Computed values

When MoO2Cl2 adsorbed on a full inhibitor layer of aniline (bound by aniline → C6H6N* + ½ H2; 3.3 per nm²), less one molecule per cell, on Ru (10-10), bare (0.92 nm² of surface per supercell) is calculated with r2SCAN+rVV10 (remark: r2SCAN+rVV10's magnetism here may be an artefact), the shortest distance from the molecule's Mo to the surface's Ru is 2.59 Å, the shortest distance from the molecule's O to the surface's Ru is 2.01 Å, the height of the precursor's Mo above the undisturbed layer's top heavy atom is 0.2 Å and the net Bader charge of the adsorbed molecule is -0.97 e.